DFT results

## chalcopyrite AlAgS2
an optimally tuned hybrid (PBE-based) results
tuned percentage of short-range HF exchange: 32.1 %
second central moment of the Wannier function used in the tuning procedure: 2.02 Å²

## Ba5Ga4Se10 in Fmm2
r2SCAN results
mass per unit volume: 5.28 g cm⁻³
ΔE vs. competing phases: 7 meV atom⁻¹
cohesion energy: 4.08 eV per atom

## ordered Sn0.9375Si0.0625H4(1-20) in #1
r2SCAN+rVV10 results
surface energy σ: 0.09 J/m2

## Ag2H3C6O4SCl in #14
r2SCAN+rVV10 results
shear modulus μ: 6 GPa
modulus of elasticity in tension: 18 GPa

## Ba3ZnO4 in R-3c
a search for surface states (r2SCAN) results
computed extension of empty surface states into the gap from the conduction band edge: 0.39 eV
computed intrusion of filled surface bands into the bulk gap: 0.00 eV
computed combined extension of occupied and unoccupied surface states into the gap: 0.39 eV

## In2S3 in #141
the Wannier-Mott model (on r2SCAN's masses and permittivity) results
remark: by the Wannier-Mott model
computed exciton binding energy E_b accounted for in the optical band gap: 0.06 eV

## Bi2Mg2Sr in #164, interstitial H
the study of a defect in HSE06 (with r2SCAN's lattice and size correction) results
donor ionisation energy E_C − E_D calculated with HSE06: 0.81 eV
HSE06 acceptor ionisation energy of the defect, measured from the top of the valence band: 0.26 eV
HSE06 ionization energy of the deepest defect level, measured from the nearer band edge: 0.26 eV
HSE06 defect formation energy of interstitial hydrogen in the +1 charge state (Fermi level at the VBM, H2 gas reservoir): 1.49 eV

## W2CuSmO8 in #2
r2SCAN results
remark: 4f moments left out
magnetic moment: 0.00 μ_B/atom

## MgLaCaSbO6 in #7
r2SCAN+U, scaled to measurement results
r²SCAN+U emission energy E_em of Mn²⁺: 1.84 eV

## Au5Ca in #216
r2SCAN results
magnetic moment: 0.00 μ_B/atom

## Sr4GaSb in Pmn21, (010) surface
r2SCAN+rVV10 results
surface energy σ: 0.60 J/m2

## MgCu2SiSeS3 in #8
HSE06 results
computed band gap: 2.69 eV

## ordered In0.875Al0.125Sb in #216
HSE06 results
magnetic moment: 0.00 μ_B/atom

## Sc3P2S in #71
PBEsol results
shear modulus μ: 73 GPa
modulus of elasticity in tension: 179 GPa

## Dy6C3S2 in #12
r2SCAN results
particle elongation (Gibbs–Wulff construction): 1
flatness of the crystal's equilibrium form: 1.082
percentage of total facet area from the dominant form in the equilibrium morphology: 61 %
⟨γ⟩_Wulff: 0.97 J/m2
energy of formation of a 5 nm nanocrystal: -1.082 eV per atom
sphericity of the equilibrium crystal shape: 0.83

## AuErRaSe3 in #63
HSE06 results
remark: 4f levels left out
computed band gap: 1.97 eV

## PdTa3(221) in #223
r2SCAN results
workfunction: 3.94 eV

## La8Ge5Bi in #82
r2SCAN results
compression modulus: 52 GPa

## Sc4GeS2 in #63
r2SCAN results
enthalpy of formation: -1.54 eV per atom

## Al2Mn3Si3O12 garnet
r2SCAN+U results
mass per unit volume: 4.19 g cm⁻³
ΔE vs. competing phases: -19 meV atom⁻¹
experiment: density 4.199 g/cm³ (garnet, X-ray cell)

## C15 Pt2Sr(331)
r2SCAN results
surface energy σ: 1.22 J/m2

## Cu3Pt(110) in #221
r2SCAN results
surface energy σ: 1.88 J/m2

## ordered Cd0.125Zn1.875SiO4 in #1
r2SCANh results
magnetic moment: 0.00 μ_B/atom

## RuBiO5 in #1
r2SCAN results
compression modulus: 22 GPa